Relaxed structures from a DFT study of these cases:
- an O vacancy with added F near the interface of SiO2 on the polar faces of GaN
- an O vacancy near the interface of SiO2 on the polar faces of GaN

They can include metastable forms and reference structures, such as a clean host or a free molecule. Learned potentials proposed many of the starting structures, and made any amorphous part.

A periodic cell (FGa79H6N75O72Si33, net moment 1 μB), relaxed in r2SCAN:
266
Lattice="11.4786 0 0 -0.4415 11.4701 0 0.483 -0.349 25.1699" pbc="T T T"
N 2.333 8.848 0.389
N 8.506 7.089 0.452
N 3.274 5.759 0.65
N 5.55 8.048 0.608
N 4.594 11.128 0.573
N 9.432 4.15 0.715
N 6.291 4.865 0.701
N 0.166 6.46 0.698
N 1.896 0.465 0.802
N 1.045 3.465 0.825
N 10.729 9.541 0.788
N 7.751 10.342 0.84
N 10.325 1.166 0.857
N 7.219 1.915 0.876
N 4.13 2.717 0.932
Ga 4.117 9.334 1.148
Ga 10.296 7.706 1.233
Ga 8.059 5.384 1.349
Ga 5.056 6.244 1.295
Ga 1.916 7.08 1.258
Ga 1.057 10.083 1.289
Ga 6.764 0.102 1.382
Ga 3.716 0.878 1.352
Ga 2.798 4.006 1.416
Ga 11.18 4.732 1.39
Ga 7.317 8.511 1.355
Ga 0.577 1.699 1.475
Ga 8.999 2.392 1.452
Ga 5.896 3.166 1.511
Ga 9.487 10.871 1.482
N 5.024 6.258 3.241
N 1.929 7.041 3.22
N 10.278 7.758 3.215
N 4.129 9.303 3.159
N 1.047 10.064 3.245
N 6.776 0.112 3.326
N 3.697 0.884 3.311
N 2.797 3.981 3.337
N 11.175 4.715 3.32
N 8.087 5.472 3.277
N 7.244 8.518 3.278
N 0.602 1.674 3.389
N 8.977 2.422 3.381
N 5.892 3.186 3.411
N 9.449 10.837 3.395
Ga 3.255 5.774 3.926
Ga 0.154 6.519 3.907
Ga 5.446 8.045 3.903
Ga 2.385 8.814 3.905
Ga 10.772 9.528 3.937
Ga 4.564 11.064 3.942
Ga 1.929 0.368 3.956
Ga 10.318 1.156 4.03
Ga 7.21 1.891 4.011
Ga 4.106 2.673 3.994
Ga 1.034 3.465 3.993
Ga 9.41 4.216 3.986
Ga 6.325 4.992 3.981
Ga 8.55 7.247 3.958
Ga 7.667 10.311 3.972
N 1.914 0.374 5.9
N 7.196 1.909 5.936
N 4.101 2.686 5.933
N 1.024 3.454 5.916
N 9.397 4.231 5.918
N 6.325 4.996 5.915
N 3.259 5.759 5.867
N 0.154 6.514 5.865
N 8.534 7.263 5.901
N 5.453 8.041 5.867
N 2.378 8.821 5.861
N 10.771 9.546 5.883
N 7.661 10.316 5.915
N 4.568 11.081 5.898
N 10.311 1.154 5.962
Ga 3.673 0.883 6.547
Ga 8.962 2.438 6.55
Ga 2.778 3.991 6.55
Ga 11.176 4.725 6.537
Ga 1.935 7.034 6.497
Ga 10.299 7.783 6.544
Ga 6.775 0.119 6.567
Ga 0.619 1.665 6.571
Ga 5.878 3.209 6.559
Ga 8.076 5.497 6.6
Ga 5.008 6.27 6.571
Ga 7.211 8.539 6.569
Ga 4.137 9.302 6.561
Ga 1.042 10.07 6.567
Ga 9.44 10.809 6.551
N 1.949 7.039 8.422
N 6.783 0.13 8.516
N 3.662 0.893 8.492
N 0.625 1.665 8.52
N 8.942 2.444 8.471
N 5.864 3.223 8.499
N 2.742 4.006 8.484
N 11.16 4.711 8.475
N 5.01 6.27 8.527
N 10.283 7.79 8.489
N 7.216 8.55 8.528
N 4.148 9.306 8.525
N 1.038 10.081 8.537
N 9.455 10.806 8.494
N 8.051 5.499 8.558
Ga 10.29 1.165 9.032
Ga 0.181 6.517 9.008
Ga 7.181 1.939 9.136
Ga 4.067 2.717 9.061
Ga 9.393 4.212 9.141
Ga 2.363 8.79 9.142
Ga 4.561 11.118 9.126
Ga 1.926 0.386 9.224
Ga 1 3.458 9.187
Ga 6.279 4.982 9.246
Ga 3.236 5.768 9.174
Ga 8.529 7.278 9.202
Ga 5.476 8.027 9.215
Ga 10.769 9.538 9.209
Ga 7.692 10.334 9.171
N 10.254 1.182 10.911
N 3.999 2.752 10.942
N 0.236 6.519 10.875
N 7.14 1.953 11.081
N 9.37 4.202 11.082
N 3.244 5.765 11.094
N 2.393 8.795 11.088
N 7.754 10.363 11.117
N 4.548 11.149 11.098
N 0.921 3.438 11.205
N 8.524 7.267 11.179
N 5.499 8.05 11.228
N 10.803 9.485 11.237
N 1.938 0.4 11.282
N 6.223 4.956 11.261
Ga 11.12 4.843 11.618
Ga 4.142 9.345 11.552
Ga 6.808 0.153 11.693
Ga 3.757 1.039 11.741
Ga 0.459 1.585 11.703
Ga 8.934 2.409 11.679
Ga 5.731 3.116 11.724
Ga 10.363 7.601 11.677
Ga 9.55 10.899 11.698
Ga 2.738 4 11.787
Ga 8.026 5.449 11.772
Ga 1.912 6.999 11.784
Ga 7.282 8.615 11.888
Ga 1.105 10.026 11.9
Ga 4.921 6.277 11.963
O 10.642 6.039 13.078
O 10.907 0.271 13.225
O 4.887 2.062 13.209
H 2.758 3.961 13.313
H 1.712 6.919 13.293
O 6.629 -0.167 13.435
O 8.916 1.981 13.444
O 8.172 5.335 13.569
O 7.407 8.942 13.687
O 1.424 9.739 13.654
O 4.759 6.433 13.792
Si 9.788 0.91 14.274
Si 9.597 5.592 14.252
Si 7.044 10.354 14.405
Si 4.945 2.441 14.806
O 8.441 11.135 14.812
O 6.029 3.666 14.886
Si 2.338 9.521 14.943
O 3.505 10.666 14.929
O 10.104 4.255 14.983
O 3.098 8.095 14.994
Si 3.893 6.694 15.13
O 3.491 2.913 15.341
O 2.796 5.49 15.323
O 9.608 6.835 15.298
O 10.552 1.676 15.483
O 5.425 1.209 15.729
O 0.954 3.5 15.674
O 6.047 10.22 15.696
Si 10.866 3.203 15.935
Si 2.466 4.024 15.919
Si 4.702 11.092 15.944
O 7.34 5.859 16.053
Si 6.746 4.333 16.176
O 1.469 9.68 16.29
Si 8.491 6.964 16.444
O 4.757 6.789 16.547
O 7.875 3.313 16.714
O 8.137 8.538 16.659
O 10.41 9.947 16.835
O 5.596 4.449 17.323
O 10.33 3.358 17.481
O 2.583 4.117 17.511
Si 0.406 9.659 17.472
Si 8.942 9.692 17.477
O 4.183 10.838 17.458
O 7.997 10.991 17.686
Si 5.226 5.941 17.865
O 9.074 6.509 17.89
Si 8.797 3.222 18.049
O 0.428 8.205 18.216
O 0.797 10.835 18.54
O 6.552 6.435 18.715
O 8.54 1.841 18.836
Si 2.672 4.902 18.897
O 4.004 5.833 18.918
Si 4.794 -0.105 18.973
Si 7.921 0.36 18.985
O 9.317 9.25 19.007
O 6.328 0.373 19.138
O 8.336 4.382 19.101
O 1.379 5.85 19.148
Si 8.092 5.987 19.069
O 3.88 1.222 19.208
Si 0.914 7.358 19.509
O 2.78 3.708 19.967
O 3.944 10.135 19.974
Si 1.096 -0.101 20.067
O 2.203 8.112 20.12
Si 3.036 2.145 20.248
O 1.562 1.435 20.295
O 8.041 11.111 20.338
Si 9.335 10.15 20.36
O 8.551 6.625 20.484
O 10.599 11.146 20.52
O 11.17 7.244 20.595
Si 2.788 9.419 20.868
O 1.589 10.491 21.044
Si 9.718 7.428 21.272
O 9.344 8.992 21.485
O 3.929 2.231 21.599
O 5.349 0.094 22.304
O 3.179 8.927 22.363
Si 4.793 1.527 22.742
O 9.701 6.831 22.809
O 4.962 4.7 23.366
O 5.436 8.918 23.409
O 5.998 2.35 23.494
O 11.089 4.601 23.514
O 1.132 7.624 23.477
O 9.735 2.242 23.61
O 2.296 4.883 23.567
O 6.995 6.473 23.551
O 1.063 1.133 23.677
O 8.51 4.633 23.712
F 3.885 6.933 23.689
Si 2.306 8.685 23.724
O 7.712 -0.265 23.809
O 1.662 10.187 23.843
O 9.823 10.582 23.765
Ga 5.511 10.708 23.757
O 3.657 1.083 23.884
Ga 0.811 5.888 23.925
Si 8.617 6.365 23.894
O 7.952 8.602 23.874
Ga 6.526 4.072 23.979
Si 3.717 5.37 24.047
Ga 10.802 0.832 24.066
Si 9.904 3.743 24.107
Si 6.44 7.926 24.074
Si 2.295 0.275 24.215
Si 8.365 10.144 24.245
H 11.157 9.299 24.941
H 7.682 1.53 25.021
H 1.535 3.09 24.97
H 4.679 2.361 25.088

A periodic cell (FGa79H6N75O72Si33, net moment 1 μB), relaxed in r2SCAN:
266
Lattice="11.4786 0 0 -0.4415 11.4701 0 0.483 -0.349 25.1699" pbc="T T T"
N 2.282 8.864 0.407
N 8.463 7.217 0.513
N 4.591 11.114 0.595
N 9.365 4.195 0.7
N 6.234 4.894 0.723
N 3.204 5.72 0.678
N 0.114 6.484 0.696
N 5.416 8.034 0.669
N 10.696 9.573 0.832
N 7.715 10.37 0.844
N 1.875 0.464 0.861
N 10.302 1.195 0.914
N 7.194 1.935 0.897
N 0.976 3.46 0.876
N 4.117 2.69 1.002
Ga 1.885 7.057 1.22
Ga 4.057 9.354 1.206
Ga 7.999 5.444 1.264
Ga 4.968 6.208 1.329
Ga 10.258 7.741 1.258
Ga 7.203 8.563 1.332
Ga 1.014 10.092 1.328
Ga 6.75 0.124 1.388
Ga 3.711 0.865 1.37
Ga 8.97 2.444 1.444
Ga 2.752 3.968 1.424
Ga 11.108 4.75 1.361
Ga 0.546 1.699 1.528
Ga 5.878 3.196 1.517
Ga 9.445 10.898 1.503
N 1.889 7.045 3.225
N 10.243 7.777 3.244
N 4.08 9.317 3.207
N 6.741 0.124 3.346
N 3.667 0.881 3.345
N 11.134 4.727 3.32
N 8.046 5.5 3.252
N 4.973 6.258 3.283
N 7.181 8.54 3.278
N 1.011 10.068 3.284
N 0.571 1.673 3.44
N 8.942 2.441 3.394
N 5.862 3.197 3.434
N 2.754 3.971 3.366
N 9.407 10.847 3.424
Ga 3.204 5.769 3.928
Ga 0.116 6.524 3.899
Ga 8.498 7.262 3.936
Ga 5.4 8.045 3.91
Ga 2.339 8.807 3.922
Ga 1.902 0.372 3.978
Ga 10.274 1.171 4.037
Ga 7.179 1.905 4.012
Ga 4.075 2.679 3.997
Ga 0.989 3.477 3.998
Ga 9.364 4.245 3.965
Ga 6.3 5.004 3.972
Ga 10.732 9.539 3.951
Ga 7.624 10.318 3.976
Ga 4.535 11.074 3.964
N 1.886 0.374 5.929
N 7.165 1.911 5.948
N 0.988 3.459 5.931
N 9.361 4.242 5.916
N 6.294 5.001 5.922
N 3.221 5.758 5.882
N 0.119 6.519 5.874
N 8.497 7.273 5.899
N 5.416 8.045 5.886
N 2.343 8.822 5.887
N 10.739 9.553 5.904
N 7.626 10.319 5.93
N 4.539 11.083 5.927
N 10.275 1.159 5.98
N 4.07 2.688 5.95
Ga 8.929 2.45 6.543
Ga 11.139 4.729 6.531
Ga 1.9 7.031 6.499
Ga 10.263 7.785 6.537
Ga 6.747 0.124 6.573
Ga 3.645 0.888 6.558
Ga 0.586 1.668 6.57
Ga 5.849 3.214 6.554
Ga 2.743 3.991 6.551
Ga 8.043 5.506 6.591
Ga 4.973 6.268 6.567
Ga 7.178 8.541 6.569
Ga 4.104 9.303 6.571
Ga 1.009 10.072 6.577
Ga 9.406 10.813 6.552
N 1.924 7.036 8.429
N 6.758 0.129 8.53
N 3.638 0.892 8.511
N 0.6 1.66 8.527
N 8.914 2.445 8.47
N 5.838 3.22 8.503
N 2.713 4.002 8.495
N 11.134 4.707 8.476
N 4.982 6.264 8.533
N 10.256 7.789 8.492
N 7.19 8.548 8.536
N 4.121 9.305 8.546
N 9.428 10.801 8.502
N 8.026 5.501 8.557
N 1.01 10.081 8.555
Ga 10.261 1.165 9.02
Ga 0.154 6.512 9
Ga 7.157 1.939 9.136
Ga 4.044 2.72 9.066
Ga 9.366 4.212 9.132
Ga 2.33 8.784 9.143
Ga 4.539 11.121 9.13
Ga 1.902 0.387 9.229
Ga 0.971 3.452 9.185
Ga 6.257 4.976 9.239
Ga 3.208 5.763 9.178
Ga 8.505 7.275 9.201
Ga 5.454 8.017 9.208
Ga 10.741 9.533 9.21
Ga 7.667 10.331 9.174
N 10.227 1.175 10.898
N 0.221 6.513 10.866
N 3.982 2.751 10.951
N 7.12 1.947 11.085
N 9.351 4.197 11.072
N 3.222 5.757 11.102
N 2.368 8.789 11.092
N 7.734 10.357 11.123
N 4.53 11.141 11.115
N 0.896 3.422 11.211
N 8.504 7.262 11.181
N 5.48 8.042 11.231
N 1.924 0.398 11.287
N 6.212 4.947 11.253
N 10.787 9.477 11.253
Ga 4.122 9.33 11.486
Ga 11.101 4.834 11.604
Ga 6.794 0.151 11.709
Ga 3.743 1.039 11.743
Ga 0.429 1.566 11.704
Ga 8.916 2.407 11.671
Ga 5.715 3.111 11.729
Ga 10.345 7.586 11.671
Ga 9.533 10.898 11.685
Ga 2.714 3.991 11.796
Ga 8.012 5.441 11.771
Ga 1.889 6.99 11.788
Ga 7.266 8.61 11.896
Ga 1.092 10.025 11.919
Ga 4.91 6.258 11.959
O 10.63 6.033 13.057
O 10.955 0.314 13.192
O 4.882 2.036 13.211
H 2.726 3.934 13.32
H 1.677 6.928 13.297
O 8.935 1.984 13.436
O 6.642 -0.165 13.452
O 8.178 5.303 13.563
O 7.397 8.934 13.691
O 1.486 9.77 13.662
O 4.81 6.359 13.786
Si 9.602 5.573 14.243
Si 9.822 0.921 14.259
Si 7.069 10.354 14.413
Si 4.964 2.419 14.814
O 8.495 11.116 14.76
O 6.066 3.63 14.873
O 3.189 8.081 14.9
Si 2.397 9.491 14.946
O 10.134 4.241 14.964
O 3.546 10.65 14.983
Si 3.946 6.667 15.117
O 3.513 2.911 15.332
O 2.823 5.488 15.323
O 9.63 6.824 15.274
O 10.587 1.674 15.468
O 0.983 3.505 15.677
O 6.101 10.238 15.725
O 5.436 1.201 15.757
Si 10.896 3.201 15.933
Si 2.496 4.023 15.927
O 7.384 5.828 16.037
Si 4.74 11.082 15.998
Si 6.787 4.302 16.165
O 1.536 9.541 16.3
Si 8.528 6.938 16.439
O 4.802 6.778 16.532
O 7.91 3.278 16.706
O 8.188 8.516 16.653
O 10.501 9.868 16.86
O 5.633 4.433 17.303
O 10.359 3.347 17.473
O 2.631 4.104 17.513
Si 0.497 9.585 17.507
Si 9.02 9.643 17.488
O 4.235 10.807 17.512
O 8.109 10.968 17.684
Si 5.283 5.928 17.852
O 9.13 6.469 17.868
Si 8.829 3.195 18.049
O 0.524 8.167 18.311
O 0.924 10.792 18.522
O 6.614 6.425 18.686
O 8.587 1.813 18.833
Si 2.756 4.864 18.914
O 4.072 5.816 18.911
Si 4.885 -0.182 19.046
Si 8.016 0.312 18.998
O 9.367 9.181 19.009
O 8.365 4.358 19.089
Si 8.148 5.967 19.062
O 6.426 0.277 19.157
O 1.466 5.801 19.191
O 3.998 1.152 19.32
Si 1.002 7.296 19.595
O 2.904 3.656 19.957
O 4.042 10.041 20.035
Si 1.196 -0.144 20.05
O 2.28 8.042 20.246
O 1.626 1.401 20.269
Si 3.105 2.099 20.296
O 8.151 11.069 20.343
Si 9.433 10.092 20.356
O 8.616 6.612 20.461
O 10.697 11.088 20.468
O 11.248 7.126 20.653
Si 2.871 9.371 20.952
O 1.687 10.468 21.05
Si 9.787 7.359 21.297
O 9.491 8.943 21.476
O 3.887 2.204 21.707
O 5.392 0.097 22.323
O 3.216 8.929 22.494
Si 4.802 1.498 22.817
O 9.694 6.755 22.826
O 5.042 4.799 23.337
O 2.343 5.258 23.363
O 5.78 8.992 23.353
O 1.019 7.715 23.521
O 9.767 2.235 23.617
O 5.948 2.344 23.593
O 8.376 4.436 23.617
O 11.083 4.577 23.551
O 7.013 6.6 23.64
O 7.794 -0.224 23.81
O 1.125 1.239 23.755
F 4.344 7.045 23.832
Si 2.214 8.738 23.778
O 8.358 8.655 23.833
Ga 5.604 10.724 23.772
O 9.919 10.676 23.818
Ga 6.6 4.083 23.931
Ga 0.743 5.937 23.895
Si 8.569 7.07 23.944
O 1.577 10.234 23.859
O 3.709 0.981 23.962
Si 9.792 3.775 24.045
Ga 10.857 0.914 24.111
Si 3.643 4.756 24.112
Si 5.814 7.617 24.081
Si 8.456 10.193 24.245
Si 2.293 0.294 24.276
H 7.661 1.559 25.041
H 1.472 3.023 25.024
H 11.127 9.342 24.984
H 4.659 2.371 25.155

A periodic cell (FGa79H6N75O72Si33, net moment 1 μB), relaxed in r2SCAN:
266
Lattice="11.4786 0 0 -0.4415 11.4701 0 0.483 -0.349 25.1699" pbc="T T T"
N 2.293 8.856 0.375
N 8.468 7.212 0.502
N 4.589 11.132 0.583
N 9.384 4.19 0.68
N 6.256 4.889 0.71
N 3.231 5.756 0.658
N 0.113 6.488 0.689
N 5.42 8.031 0.661
N 1.886 0.482 0.826
N 1.012 3.484 0.828
N 10.707 9.577 0.813
N 7.721 10.365 0.828
N 10.31 1.196 0.883
N 7.198 1.934 0.875
N 4.115 2.739 0.945
Ga 4.055 9.375 1.208
Ga 8.025 5.436 1.273
Ga 1.859 7.085 1.252
Ga 10.264 7.75 1.268
Ga 1.022 10.112 1.315
Ga 6.757 0.127 1.39
Ga 3.712 0.901 1.356
Ga 8.977 2.439 1.436
Ga 2.761 3.994 1.437
Ga 11.121 4.748 1.361
Ga 5.017 6.202 1.364
Ga 7.229 8.565 1.35
Ga 0.554 1.716 1.5
Ga 5.886 3.194 1.518
Ga 9.454 10.903 1.496
N 8.058 5.502 3.242
N 1.899 7.053 3.214
N 10.252 7.782 3.234
N 4.088 9.324 3.185
N 6.751 0.128 3.33
N 3.677 0.9 3.314
N 2.766 3.99 3.348
N 11.146 4.732 3.304
N 4.985 6.264 3.28
N 7.192 8.542 3.272
N 1.022 10.079 3.259
N 0.581 1.687 3.406
N 8.951 2.445 3.374
N 5.869 3.201 3.419
N 9.417 10.853 3.406
Ga 3.215 5.781 3.948
Ga 0.12 6.528 3.911
Ga 8.509 7.264 3.949
Ga 5.411 8.058 3.923
Ga 2.346 8.823 3.926
Ga 1.911 0.386 3.972
Ga 10.287 1.178 4.034
Ga 7.19 1.909 4.015
Ga 4.086 2.688 4.007
Ga 0.997 3.482 4.001
Ga 9.375 4.245 3.97
Ga 6.316 5.004 3.987
Ga 10.742 9.549 3.954
Ga 7.636 10.326 3.984
Ga 4.542 11.088 3.96
N 1.895 0.382 5.908
N 7.173 1.918 5.936
N 4.077 2.695 5.94
N 0.999 3.465 5.919
N 9.372 4.247 5.907
N 6.304 5.007 5.917
N 3.23 5.766 5.877
N 0.13 6.524 5.865
N 8.506 7.277 5.893
N 5.426 8.05 5.871
N 2.35 8.828 5.867
N 10.75 9.558 5.89
N 7.635 10.325 5.918
N 4.545 11.091 5.902
N 10.287 1.165 5.963
Ga 8.939 2.453 6.55
Ga 11.149 4.734 6.542
Ga 1.91 7.043 6.514
Ga 10.272 7.792 6.547
Ga 6.751 0.128 6.58
Ga 3.654 0.89 6.567
Ga 0.597 1.672 6.578
Ga 5.857 3.22 6.567
Ga 2.752 3.997 6.565
Ga 8.053 5.51 6.604
Ga 4.984 6.278 6.585
Ga 7.184 8.547 6.582
Ga 4.113 9.311 6.575
Ga 1.021 10.079 6.586
Ga 9.416 10.819 6.558
N 1.934 7.044 8.427
N 6.763 0.132 8.516
N 3.647 0.891 8.501
N 0.607 1.664 8.521
N 8.922 2.45 8.466
N 5.845 3.227 8.5
N 2.72 4.004 8.493
N 11.143 4.712 8.474
N 4.989 6.274 8.528
N 10.264 7.793 8.487
N 7.193 8.552 8.527
N 4.131 9.307 8.511
N 1.024 10.084 8.543
N 9.439 10.806 8.493
N 8.033 5.504 8.555
Ga 10.269 1.167 9.028
Ga 0.168 6.521 9.012
Ga 7.161 1.938 9.141
Ga 4.051 2.716 9.073
Ga 9.373 4.217 9.144
Ga 1.913 0.385 9.236
Ga 0.979 3.455 9.198
Ga 3.219 5.771 9.185
Ga 8.507 7.284 9.209
Ga 2.366 8.797 9.18
Ga 10.759 9.538 9.217
Ga 7.672 10.335 9.171
Ga 4.542 11.096 9.164
Ga 6.258 4.987 9.254
Ga 5.442 8.041 9.252
N 10.233 1.177 10.901
N 0.226 6.511 10.873
N 3.984 2.752 10.952
N 7.133 1.954 11.08
N 9.359 4.201 11.077
N 3.231 5.756 11.101
N 2.388 8.791 11.084
N 7.74 10.361 11.11
N 4.543 11.138 11.094
N 0.902 3.422 11.212
N 8.519 7.264 11.18
N 5.494 8.037 11.207
N 10.794 9.485 11.244
N 1.928 0.395 11.28
N 6.216 4.947 11.258
Ga 11.111 4.838 11.615
Ga 6.779 0.145 11.686
Ga 3.765 1.017 11.718
Ga 0.438 1.558 11.711
Ga 8.921 2.408 11.678
Ga 5.721 3.11 11.729
Ga 10.356 7.596 11.669
Ga 9.534 10.895 11.686
Ga 2.724 3.997 11.798
Ga 8.016 5.447 11.774
Ga 1.911 7.017 11.781
Ga 7.248 8.609 11.876
Ga 4.128 9.336 11.879
Ga 1.125 10.005 11.911
Ga 4.92 6.293 11.954
O 10.641 6.027 13.074
O 10.955 0.319 13.195
O 4.893 2.05 13.209
H 2.718 3.935 13.322
H 1.695 6.906 13.29
O 8.965 2.014 13.448
O 6.709 -0.077 13.45
O 8.179 5.314 13.569
O 7.423 8.971 13.665
O 1.416 9.748 13.682
O 4.785 6.381 13.793
Si 9.829 0.929 14.265
Si 9.603 5.579 14.252
Si 7.082 10.384 14.391
Si 4.963 2.415 14.809
O 8.507 11.131 14.79
O 6.059 3.631 14.892
Si 2.367 9.495 14.943
O 10.117 4.255 15.003
O 3.13 8.07 14.992
O 3.51 10.659 14.994
Si 3.926 6.673 15.127
O 3.508 2.897 15.328
O 2.82 5.478 15.337
O 9.619 6.831 15.287
O 10.589 1.676 15.485
O 0.974 3.507 15.685
O 6.091 10.236 15.686
O 5.427 1.196 15.758
Si 10.889 3.203 15.946
Si 2.494 4.009 15.918
Si 4.732 11.074 15.973
O 7.376 5.821 16.061
Si 6.779 4.293 16.182
O 1.505 9.598 16.306
Si 8.517 6.936 16.449
O 4.795 6.763 16.546
O 7.903 3.27 16.725
O 8.163 8.509 16.677
O 10.461 9.892 16.872
O 5.632 4.419 17.33
O 10.356 3.338 17.495
O 2.634 4.074 17.511
Si 0.463 9.607 17.498
Si 8.984 9.649 17.497
O 4.262 10.785 17.503
O 8.056 10.959 17.71
Si 5.269 5.916 17.861
O 9.115 6.473 17.886
Si 8.825 3.189 18.061
O 0.493 8.175 18.29
O 0.88 10.796 18.546
O 6.594 6.414 18.716
O 8.576 1.81 18.856
Si 2.732 4.852 18.897
O 4.053 5.798 18.924
Si 4.867 -0.184 19.025
Si 7.985 0.318 19.018
O 9.351 9.193 19.024
O 8.362 4.352 19.107
Si 8.132 5.959 19.069
O 6.395 0.3 19.203
O 1.438 5.793 19.16
O 3.951 1.139 19.272
Si 0.98 7.292 19.553
O 2.852 3.652 19.96
O 4.017 10.043 20.026
Si 1.172 -0.154 20.074
O 2.27 8.021 20.205
O 1.627 1.381 20.323
Si 3.097 2.095 20.271
Si 9.409 10.101 20.369
O 8.126 11.074 20.366
O 8.6 6.602 20.479
O 10.675 11.094 20.515
O 11.239 7.137 20.639
Si 2.849 9.348 20.921
O 1.657 10.428 21.059
Si 9.778 7.367 21.279
O 9.461 8.943 21.489
O 3.961 2.217 21.639
O 5.325 0.046 22.335
O 3.188 8.859 22.462
Si 4.816 1.494 22.776
O 9.712 6.775 22.829
O 4.972 4.573 23.428
O 2.344 5.221 23.45
O 5.635 8.968 23.354
O 6.022 2.274 23.545
O 11.097 4.563 23.523
O 1.007 7.714 23.516
O 9.761 2.223 23.6
O 8.392 4.44 23.607
O 7.002 6.55 23.617
O 1.098 1.235 23.725
O 7.776 -0.269 23.772
F 4.384 6.913 23.763
O 8.232 8.615 23.833
Si 2.194 8.754 23.753
O 1.609 10.261 23.826
O 9.902 10.632 23.802
Ga 5.58 10.724 23.782
O 3.677 1.088 23.926
Ga 6.636 4.004 23.946
Ga 0.706 5.948 23.901
Si 8.573 7.034 23.938
Si 9.808 3.762 24.031
Ga 10.839 0.883 24.085
Si 3.763 5.3 24.088
Si 5.915 7.649 24.104
Si 2.296 0.328 24.244
Si 8.438 10.162 24.233
H 7.661 1.551 25.02
H 1.478 3.054 24.977
H 11.127 9.34 24.966
H 4.681 2.392 25.101
